* monoclinic hafnia, F–Ba defect pair (F_i–Ba_Hf), q = 0, S = 1/2, approximately C1 symmetry: DD-PBE0 on HSE06 geometries (remark: a lower, rearranged state exists) net spin on all the Ba atoms 0.04 electrons, net spin on all the F atoms 0.00 electrons, net spin on all the Hf atoms -0.03 electrons, net spin on all the O atoms 0.99 electrons